| compound | space group | system | functional | remark | result |
|---|---|---|---|---|---|
| surface reaction SiH$_{2}$* → SiH* + H* on the Si-terminated IrSi(011) surface (axes b < a < c) | - | - | optB88-vdW//rev-vdW-DF2 | not checked against measurements | energy change of the surface reaction, each species adsorbed on its own 0.12 eV |
| Ag in place of one Ru atom 0.7 Å below the Ru(10-10) surface | - | - | rev-vdW-DF2 | - | perpendicular height of silver measured from the outermost atoms of the clean surface -0.37 Å; off-site relaxation distance of silver 0.32 Å; Ag–Ru nearest-neighbour distance 2.68 Å; Bader net atomic charge Q(Ag) -0.16 e; max. host atom displacement 0.12 Å |
| amorphous InGaZnO$_{4}$ | - | Zn atom (bonded to 3 O and 1 H; to 4 O without the defect; 1.99 Å from the defect) at an O vacancy holding one H (charge +1; as H on metal; the missing O was bonded to 1 In and 3 Zn; nearest metals Zn at 1.8 Å, Zn at 2.0 Å, In at 2.2 Å, Zn at 2.6 Å and Ga at 3.3 Å) | r²SCAN | such values missed their lab check; a learned potential made the glass | C_Q(⁶⁷Zn) 36.0 MHz; EFG tensor asymmetry 0.37 |
| cubic silver | Fm$\bar{3}$m | Pt$_{Ag}$ | PBEsol + defect scattering theory | spin-orbit coupling would change it | residual resistivity per atomic percent in the dilute limit 1.09 μΩ cm per at.% |
| ferroelectric orthorhombic (Pca2_1) ZrO$_{2}$ with 3.12% uncompensated oxygen vacancies (per O site) | - | lowest unconstrained ferroelectric switching pathway identified for 32 f.u., Zr$_{32}$O$_{62}$ supercell, zero external stress | r2SCAN+rVV10 | not checked against measurements; a path that begins at a vacancy wasn't tried | ferroelectric switching energy barrier 43.2 meV per formula unit |
| EtSH adsorbed on bare CoSi2(111), ending in a Si-Co-Si trilayer | - | associative (non-dissociative) adsorption at 0.91 nm⁻² | vdW-DF2 | not checked against measurements | electronic adsorption energy ΔE$_{ads}$, exothermic negative -0.41 eV |
| HfO$_{2}$-covered, gallium-terminated GaAs(001) | - | Hf atom (bonded to 6 O at 2.02 to 2.19 Å; 6.1 Å into the amorphous HfO2 from the interface) in a stack | HSE06 ΔSCF | atoms' shifts narrowly missed their lab check; one small model of the interface; the frozen core made Hf's shifts 21% too large in test molecules | Hf 4f core-electron binding energy shift (ΔCEBE), with the a-HfO$_{2}$ interior average set to zero -0.05 eV |
| oxygen vacancy with 2 adjacent Hf replaced by 2 La near the interface between amorphous HfO$_{2}$ and amorphous In$_{3}$GaZn$_{2}$O$_{8}$ | - | d$_{int}$ = 0.1 Å (in a-HfO$_{2}$, from interface #1) | HISS | one site in one model; the same calculation in HSE06 missed its lab check | (+2/0) charge transition level above the VBM of amorphous In$_{3}$GaZn$_{2}$O$_{8}$ 1.44 eV |
| the aqueous conversion of [LaF4(H2O)3]⁻ (capped octahedral, singlet) to [LaF4(H2O)3]⁻ (pentagonal bipyramidal, singlet) | - | - | ωB97M-V/SMD//B3LYP-D4 with 12 explicit outer waters and a learned potential's vibrations | not checked against measurements; unsure by about 10 kJ/mol | standard Gibbs free energy change at 25 °C 16.0 kJ mol⁻¹ |
| gas-phase reaction MoCl4(OiPr) → MoCl3(OiPr) + Cl | - | - | r2SCAN-D4//PBE0-D3(BJ) | - | bond-breaking enthalpy at 298 K 259.3 kJ mol⁻¹ |
| reaction Ni(tmeda)Cl2* → NiCl2* + tmeda* on Si-terminated NiSi2(111) | - | tmeda: tetramethylethylenediamine | harmonic transition-state theory on r2SCAN+rVV10//rev-vdW-DF2 | the same calculation in rev-vdW-DF2 missed its lab check on barriers; may be bound too weakly, as this method favours another spin; the path may rise further; a lower path, on which other bonds change too, may exist; it probably has a faster way to split; only an estimate, as no saddle converged | log10 of the rate constant of the forward reaction in s⁻¹ at 200 °C 1.8; log10 of the rate constant of the forward reaction in s⁻¹ at 300 °C 3.5; log10 of the rate constant of the forward reaction in s⁻¹ at 400 °C 4.8; log10 of the backward rate constant in site⁻¹ s⁻¹ at 300 °C and unit coverages -2.2; log10 γ at 300 °C, γ = reaction probability per gas-surface collision -1.8 |
| SiGe (F-43m) with Sb replacing 1.56% of the Si atoms (3.7×10²⁰ cm⁻³) | - | ordered alloy, periodically repeated neutral dopants, lattice constants fixed at the undoped r2SCAN values, no SOC | LAK on r2SCAN geometries | not checked against measurements | energy of the L valley above the CBM (undoped) 0.451 eV; L-valley energy shift with respect to the CB edge due to doping -0.013 eV |